Computed values

formula, space group, system, functional, remark, energy relative to the P2/m order [meV/atom]
trigonal MgZn2O3, "P-3m1, #164", -, rigid-ion Morse (force field), -, -1.023
monoclinic Pt2SSe3, "Pm, #6", "Pm site ordering, fraction of unlike pairs = 33%", r²SCAN+D3(BJ), -, 2.544
Hf2TaNbC4, Imma, Imma order with 62% unlike pairs, PBEsol, doubtful: it includes the strain energy of another functional's geometry, 8.593
monoclinic W3Mo, "C2/m, #12", Immm-ordered, EAM (force field), -, 3.319
Ge3SiO8, C2/m, -, LDA, -, -2.362
trigonal YSc2N3, "P-3m1, #164", -, SCAN, doubtful: it includes the strain energy of another functional's geometry, -18.03
Sc3InN4, R-3m, -, PET-OMat-S+D3(BJ) (machine-learned potential), -, -8.393
TaNbO5, Cm, -, MACE-MPA-0 (machine-learned potential), -, 0.854